Calculated properties

We ran rev-vdW-DF2 on Mo/Si-terminated tetragonal MoSi2(110) with one Mo atom at 4.6 Å depth replaced by P (P displaced from the lattice site after relaxation) (remark: this method missed its lab check on pure metals) and found that its reaction energy of P-for-Mo substitution by PH3 gas, with 3/2 H2(g) and solid Mo as by-products is 4.15 eV.

We ran dielectric-dependent range-separated hybrid r2SCAN on a vacancy of Sn beside a vacancy of S in free-standing monolayer 1T-SnS2 (remark: such values missed their lab check) and found that its charge-state transition level (2+/0) referenced to the VBM is 1.57 eV, its charge-state transition level (2+/0) under the CBM is 2.01 eV and its charge-state transition energy E(+2/0) on the absolute vacuum scale is -6.45 eV.

We ran r2SCAN on oxygen vacancy in amorphous InGaZnO4 (cooling rate 3 K/ps) (remark: a learned potential made the glass; not checked against measurements) and found that its std. dev. over sites of the lowest single-hop barrier for the vacancy to move, charge +2 is 0.38 eV.

We ran HSE06 on Cu_i diffusion in rhombohedral lanthanum aluminate (R-3c) (path: the lowest for long-range travel, charge +2) (remark: rough, as the host's stress is far from linear; depends on the cell's size; not checked against measurements) and found that its activation volume for migration (positive when the barrier increases with pressure) is 4.4 Å³.

When a Ga atom (bonded to 4 O; to 5 O without the defect; 3.95 Å from the defect) at an O vacancy (charge +2; the missing O was bonded to 4 In; nearest metals In at 2.1 Å, In at 2.5 Å, In at 2.6 Å, In at 2.7 Å and Zn at 3.6 Å) in amorphous In-Ga-Zn-O (In:Ga:Zn = 2:1:1) is calculated with HSE06 on r2SCAN geometries (remark: such values missed their lab check; a learned potential made the glass), the ⁷¹Ga C_Q is 22.7 MHz.

We ran r2SCAN on a vacancy of Si in HfSiO4 (I41/amd) (net spin 1 μB at charge -3 and 0 μB at charge -4, in a metastable form at charge -4) (remark: one charge is never the lowest (negative U)) and found that its total mass-weighted distortion ΔQ (-3/-4) is 4.32 amu^½ Å and its max. atomic displacement, -3/-4 is 0.26 Å.

When CoSi2(s) formation via Co(CO)4(g) + 2/3 Si3H8(g) → CoSi2(s) + 4 CO(g) + 8/3 H2(g) is calculated with ωB97M-V with measured sublimation enthalpies and rev-vdW-DF2's formation energy of the solid (remark: this method missed its lab check), the enthalpy of reaction at 298 K is -1.90 eV.

When Cl-covered Pt(110) at a coverage of 1.1 Cl atoms/nm², starting from the clean surface (periodic surface cell, 0.87 nm² in area) is calculated with RPBE//r2SCAN+rVV10 (remark: its electronic state is in doubt; r2SCAN+rVV10 missed its lab check on level shifts; r2SCAN+rVV10's magnetism here may be an artefact), the work function is 5.25 eV and the change in surface work function compared with the surface before modification is 0.14 eV.

We ran LDA on wurtzite AlN with Sc on 27.1% of the cation sites ((0001) film at 0% biaxial strain, one quasi-random Al35Sc13N48 cell, uniform polarization reversal through the layered hexagonal structure) and found that its switched charge density along c divided by two (Ps) is 115.6 μC/cm2.

When slip by 1/2[1-10] on the (111) plane in zinc selenide (F-43m) (shuffle set, εxx = εyy = −2% with x and y in the slip plane) is calculated with LDA on r2SCAN geometries (remark: not checked against measurements), the unstable stacking-fault energy, also relaxed sideways is 709 mJ/m².

When the gas-phase dissociation InCpMe2 → InCpMe + CH3 is calculated with PBE0-D3(BJ)//ωB97X-D3(BJ) (remark: not checked against measurements), the dissociation energy at 0 K is 2.43 eV.

We ran HISS on a silicon divacancy (V_Si–V_Si) in 4H-silicon carbide (P6_3mc) (hh configuration (hexagonal Si site + hexagonal Si site), total magnetic moment 6 μB for q = -2 and 5 μB for q = -3, metastable configuration for q = -2) (remark: the same atoms are lower as another defect; the spin is unsure; the pair isn't bound at some charges) and found that its total mass-weighted distortion ΔQ (-2/-3) is 0.94 amu^½ Å and its max. atomic displacement, -2/-3 is 0.09 Å.

When the reaction [C2H5O]* + HfCl4 → Cl* + [C2H5O]HfCl3 at a full inhibitor layer of ethanol (bound by EtOH → C2H5O* + ½ H2; 5.9 per nm²) on clean (110) facet of Mo (1.54 nm² of surface per supercell) is calculated with optB88-vdW//r2SCAN+rVV10 (remark: not checked against measurements), the ΔEr for forming the adsorbed products from the non-interacting reactants is -1.33 eV.

When the gas-phase reaction CH3CH2OH + SiH(OSiH3)3 → H2 + Si(OSiH3)3(OCH2CH3) (second reactant: a molecular model of a hydride; surface modeled: silica) is calculated with ωB97M-V//ωB97X-D3(BJ), the Eckart tunnelling correction κ for the highest-energy TS at 100 °C is 2.3, the Eckart tunnelling correction κ for the highest-energy TS at 200 °C is 1.6, the Eckart tunnelling correction κ for the highest-energy TS at 300 °C is 1.4 and the Eckart tunnelling correction κ for the highest-energy TS at 400 °C is 1.3.

We ran PBE0-D3(BJ)//ωB97X-D3(BJ) on gaseous TaH2Cl (name: chlorodihydridotantalum) (remark: the singlet is spin-contaminated, so the true gap is probably about twice this) and found that its singlet energy relative to the triplet (without ZPE) is 0.26 eV.

When an In atom (with a share of the trapped electrons; neighbours O at 2.14, 2.14 and 2.29 Å; nearest metal Zn at 2.63 Å; 3.89 Å from the defect) at interstitial H (charge -1; as a hydroxyl; nearest metals Zn at 2.3 Å, Zn at 2.4 Å, In at 2.5 Å, Zn at 2.8 Å and Zn at 3.1 Å) in amorphous In-Ga-Zn-O (In:Ga:Zn = 1:1:2) is calculated with r2SCAN (remark: a learned potential made the glass; metals trap two of the electrons, and in HSE06 such forms are almost never as stable as charge +1), the number of s electrons gained within the atom's sphere on introducing the defect is 0.23.

We ran RPBE on the (32-52) twin boundary in WC-type MoP (remark: not checked against measurements) and found that its work of separation is 2.72 J/m^2.

When the reaction CH3NHCH2CH2* → CH3NHCH2CH* + H* on Ni(111) is calculated with optB88-vdW//rev-vdW-DF2 (remark: not checked against measurements), the energy change of the surface reaction, each species adsorbed on its own is -0.03 eV.

When the reaction O-H* + RuO4 → O-RuO3(OH)* at a full inhibitor layer of butyltrihydroxysilane (bound by Si(nBu)(OH)3 + H* → SiC4H11O2* + H2O; 2.8 per nm²) on amorphous SiO2 with 4.1 OH per nm² (1.45 nm² cell) is calculated with r2SCAN+rVV10 (remark: one patch of a glass that a learned potential made; the slab has a lower form), the shorter reacting H-O distance at the transition state is 1.08 Å, the longer of the two reacting H-O distances at the TS is 1.37 Å and the Ru–O distance of the forming or breaking bond in the activated complex is 2.22 Å.

We ran optB88-vdW//r2SCAN+rVV10 on butylphosphonic acid adsorbed on amorphous WO3 with 4.1 OH/nm² (model of the native oxide on W) (1.46 nm² of surface per supercell) (remark: not checked against measurements; one patch of a glass that a learned potential made) and found that its molecular adsorption energy (negative if bound) is -1.75 eV.

We ran ωB97M-V//ωB97X-D3(BJ) on Br loss from GaHBr⁺ to give GaH⁺ in the gas phase (remark: not checked against measurements) and found that its energy change on dissociation at 0 K is 3.31 eV.

We ran r2SCAN-D4/SMD//B3LYP-D4 on the reaction in which H2O2 in water oxidizes the germanium–silicon bond of the SiGe model cluster GeF3-SiH3 (3 extra explicit H2O, [etchant] = 1 M, multistep oxidation pathway) (remark: this method missed its lab check; no saddle was found, so a constrained structure stands in for it) and found that its Gibbs energy of the first transition state relative to the separated reactants (Si-O forms, Ge-Si breaks and 2 H transfers, 25 °C) is 28.3 kJ/mol.

We ran r2SCAN-D4//PBE0-D3(BJ) on the gas-phase reaction AlMe2(OiPr) + H2O → AlMe2(OH) + iPrOH (remark: not checked against measurements; the saddle lies below the separated products; the reactants first form a complex; the barrier from the reactants' complex may be much higher) and found that its HTS − ΣH(separated reactants) at 298 K, one step is -69.4 kJ mol⁻¹.

When a nonpolar o-phase (Pbcn) ZrO2 (001) film with 4 layers of metal ions and vacuum on both sides (hkl relative to a 5.0 Å × 5.6 Å × 5.2 Å cell, unpassivated) is calculated with r2SCAN+rVV10 (remark: not checked against measurements; the Pbcn crystal isn't quite a minimum; the film left that phase as it relaxed, and what it became depends on the search), the average cation Bader charge in cation layer 1 from the surface (averaged over both surfaces) is 2.60 e and the average cation Bader charge in cation layer 2 from the surface (averaged over both surfaces) is 2.65 e.